Computed values

Calculations on GeS6Si4 in F-43m (carriers: both) with PBEsol, with HSE06's band energies yield an ambipolar mobility μa of 15 cm²/Vs.